Calculated properties

According to PBEsol, SrAgTeBr in P4/nmm, No. 129 (lattice parameters set to SrAgTeCl values) has an elastic tensor component C13 of 35.71 GPa, an elastic tensor component C33 of 57.70 GPa, an elastic tensor component C44 of 10.64 GPa, a Poisson's ratio (Voigt–Reuss–Hill average) of 0.355, a polycrystalline longitudinal sound velocity of 3.288 km/s and a transverse elastic wave velocity in the polycrystal of 1.559 km/s.
At the r2SCAN level, Sc2MnIr2NiAl2 in P-4m2 (remark: doubtful) shows an elastic tensor component C13 of 137.6 GPa, an elastic tensor component C33 of 184.6 GPa, an elastic tensor component C44 of 101.3 GPa, a maximum atom-resolved spin moment of 3.777 μ_B, a Poisson's ratio (Voigt–Reuss–Hill average) of 0.323 and a polycrystalline longitudinal sound velocity of 5.095 km/s.
According to GFN1-xTB (tight binding), AlB6As7 in R3, No. 146 has an elastic tensor component C13 of 59.66 GPa, an elastic tensor component C33 of 300.6 GPa, an elastic tensor component C44 of 88.95 GPa, a Poisson's ratio (Voigt–Reuss–Hill average) of 0.210, a hardness (Vickers, empirical estimate) of 14.93 GPa and a polycrystalline longitudinal sound velocity of 7.204 km/s.
According to SOGGA, Pd2AuAl in P4/mmm, No. 123 has an elastic tensor component C13 of 170.7 GPa, an elastic tensor component C33 of 221.4 GPa, an elastic tensor component C44 of 90.12 GPa, a Poisson's ratio (Voigt–Reuss–Hill average) of 0.361, a polycrystalline longitudinal sound velocity of 4.611 km/s and a transverse elastic wave velocity in the polycrystal of 2.148 km/s.
According to r2SCAN, ordered In0.25Al0.75Sb0.25As0.75 in P3m1, No. 156 has an elastic tensor component C13 of 31.14 GPa, an elastic tensor component C33 of 140.4 GPa, an elastic tensor component C44 of 28.45 GPa, a Poisson's ratio (Voigt–Reuss–Hill average) of 0.268, a hardness (Vickers, empirical estimate) of 5.363 GPa and a polycrystalline longitudinal sound velocity of 5.069 km/s.
At the PBEsol level, BaAg2 in P6/mmm shows an elastic tensor component C13 of 27.01 GPa, an elastic tensor component C33 of 38.00 GPa, an elastic tensor component C44 of 19.70 GPa, a Poisson's ratio (Voigt–Reuss–Hill average) of 0.311, a polycrystalline longitudinal sound velocity of 2.979 km/s and a transverse elastic wave velocity in the polycrystal of 1.559 km/s.
According to PBEsol, La2Co17 in R-3m, No. 166 has an elastic tensor component C13 of 111.0 GPa, an elastic tensor component C33 of 273.0 GPa, an elastic tensor component C44 of 70.52 GPa, a maximum atom-resolved spin moment of 1.683 μ_B, a Poisson's ratio (Voigt–Reuss–Hill average) of 0.309 and a polycrystalline longitudinal sound velocity of 5.447 km/s.
At the r2SCAN level, Mn2Fe5Zn in I4/mmm, No. 139 (remark: doubtful: it relaxed to a cell whose proportions differ from the given one's by over 8%) shows an elastic tensor component C13 of 119.1 GPa, an elastic tensor component C33 of 143.9 GPa, an elastic tensor component C44 of 123.4 GPa, a maximum atom-resolved spin moment of 3.540 μ_B, a Poisson's ratio (Voigt–Reuss–Hill average) of 0.309 and a polycrystalline longitudinal sound velocity of 5.272 km/s.
At the SOGGA11 level, Ag2Ni in P-3m1, No. 164 shows an elastic tensor component C13 of 64.29 GPa, an elastic tensor component C33 of 161.8 GPa, an elastic tensor component C44 of 27.53 GPa, a Poisson's ratio (Voigt–Reuss–Hill average) of 0.345, a polycrystalline longitudinal sound velocity of 3.955 km/s and a transverse elastic wave velocity in the polycrystal of 1.926 km/s.
According to r2SCAN, CaCuAs in P-6m2, No. 187 has an elastic tensor component C13 of 24.45 GPa, an elastic tensor component C33 of 111.4 GPa, an elastic tensor component C44 of 30.05 GPa, a Poisson's ratio (Voigt–Reuss–Hill average) of 0.244, a polycrystalline longitudinal sound velocity of 5.127 km/s and a transverse elastic wave velocity in the polycrystal of 2.984 km/s.
According to r2SCAN, SrAu2 in P6/mmm, No. 191 (lattice parameters set to BaAu2 values) has an elastic tensor component C13 of 16.78 GPa, an elastic tensor component C33 of 41.11 GPa, an elastic tensor component C44 of 13.41 GPa, a Poisson's ratio (Voigt–Reuss–Hill average) of 0.357, a polycrystalline longitudinal sound velocity of 2.369 km/s and a transverse elastic wave velocity in the polycrystal of 1.118 km/s.
At the HSE06 level, Mn5Pb2Al in I4/mmm, No. 139 (remark: doubtful: it relaxed to a cell whose proportions differ from the given one's by over 8%) shows an elastic tensor component C13 of 41.31 GPa, an elastic tensor component C33 of 32.90 GPa, an elastic tensor component C44 of 27.58 GPa, a maximum atom-resolved spin moment of 4.381 μ_B, a Poisson's ratio (Voigt–Reuss–Hill average) of 0.328 and a polycrystalline longitudinal sound velocity of 2.846 km/s.
According to LDA, CBrN in R3m, No. 160 has an elastic tensor component C13 of 2.88 GPa, an elastic tensor component C33 of 151.8 GPa, an elastic tensor component C44 of 3.72 GPa and a Poisson's ratio (Voigt–Reuss–Hill average) of 0.286.
According to HSE06, γ-TiAl in P4/mmm has an elastic tensor component C13 of 81.76 GPa, an elastic tensor component C33 of 192.4 GPa, an elastic tensor component C44 of 124.9 GPa, a Poisson's ratio (Voigt–Reuss–Hill average) of 0.220, a polycrystalline longitudinal sound velocity of 7.774 km/s and a transverse elastic wave velocity in the polycrystal of 4.658 km/s. In the lab, TiAl (γ, P4/mmm) shows a Poisson's ratio of 0.238.
According to r2SCAN, chalcopyrite silver gallium sulfide has an elastic tensor component C13 of 60.92 GPa, an elastic tensor component C33 of 80.16 GPa, an elastic tensor component C44 of 21.90 GPa, a Poisson's ratio (Voigt–Reuss–Hill average) of 0.375, a polycrystalline longitudinal sound velocity of 4.531 km/s and a transverse elastic wave velocity in the polycrystal of 2.024 km/s. Measurements on AgGaS2 (I-42d) find a C13 of 59.2 GPa (chalcopyrite, Brillouin scattering), a C33 of 75.8 GPa (tetragonal, single crystal, 298 K), a C44 of 24.1 GPa (chalcopyrite, Brillouin scattering) and a Poisson's ratio of 0.37.
According to r2SCAN+D3(BJ), Sn2PtS6 in P-3m1, No. 164 has an elastic tensor component C13 of 15.98 GPa, an elastic tensor component C33 of 28.74 GPa, an elastic tensor component C44 of 11.55 GPa and a Poisson's ratio (Voigt–Reuss–Hill average) of 0.236.
According to PBEsol, BaNiCu2 in R-3m, No. 166 has an elastic tensor component C13 of 20.41 GPa, an elastic tensor component C33 of 105.6 GPa, an elastic tensor component C44 of 8.64 GPa and a Poisson's ratio (Voigt–Reuss–Hill average) of 0.334.
At the PBEsol level, KZrS2 in R-3m, No. 166 shows an elastic tensor component C13 of 37.19 GPa, an elastic tensor component C33 of 108.3 GPa, an elastic tensor component C44 of 42.05 GPa, a Poisson's ratio (Voigt–Reuss–Hill average) of 0.243, a polycrystalline longitudinal sound velocity of 5.520 km/s and a transverse elastic wave velocity in the polycrystal of 3.217 km/s.
According to PBEsol, MnFe2Co4Ni2 in P3m1, No. 156 (remark: doubtful) has an elastic tensor component C13 of 96.92 GPa, an elastic tensor component C33 of 436.1 GPa, an elastic tensor component C44 of 78.72 GPa, a maximum atom-resolved spin moment of 2.216 μ_B, a Poisson's ratio (Voigt–Reuss–Hill average) of 0.305 and a polycrystalline longitudinal sound velocity of 6.050 km/s.
According to PBEsol, CrTa2CN2 in I4/mmm has an elastic tensor component C13 of 156.0 GPa, an elastic tensor component C33 of 337.5 GPa, an elastic tensor component C44 of 92.41 GPa, a maximum atom-resolved spin moment of 1.692 μ_B, a Poisson's ratio (Voigt–Reuss–Hill average) of 0.292 and a polycrystalline longitudinal sound velocity of 6.115 km/s.
At the r2SCAN+D3(BJ) level, 1T-TiTe2 in P-3m1 shows an elastic tensor component C13 of 15.98 GPa, an elastic tensor component C33 of 41.37 GPa, an elastic tensor component C44 of 17.80 GPa and a Poisson's ratio (Voigt–Reuss–Hill average) of 0.223.
At the r2SCAN level, Mn4PtPd2Ni3 in P4mm, No. 99 shows an elastic tensor component C13 of 148.1 GPa, an elastic tensor component C33 of 198.7 GPa, an elastic tensor component C44 of 105.8 GPa, a maximum atom-resolved spin moment of 4.025 μ_B, a Poisson's ratio (Voigt–Reuss–Hill average) of 0.319 and a polycrystalline longitudinal sound velocity of 5.016 km/s.
According to PBEsol, Fe7Co in I4/mmm, No. 139 has an elastic tensor component C13 of 154.6 GPa, an elastic tensor component C33 of 302.7 GPa, an elastic tensor component C44 of 122.2 GPa, a maximum atom-resolved spin moment of 2.400 μ_B, a Poisson's ratio (Voigt–Reuss–Hill average) of 0.290 and a polycrystalline longitudinal sound velocity of 6.299 km/s.
According to r2SCAN, Cr7Pb in I4/mmm, No. 139 (remark: doubtful: it relaxed to a cell whose proportions differ from the given one's by over 8%) has an elastic tensor component C13 of 56.50 GPa, an elastic tensor component C33 of 134.2 GPa, an elastic tensor component C44 of 64.12 GPa, a maximum atom-resolved spin moment of 4.112 μ_B, a Poisson's ratio (Voigt–Reuss–Hill average) of 0.214 and a polycrystalline longitudinal sound velocity of 4.824 km/s.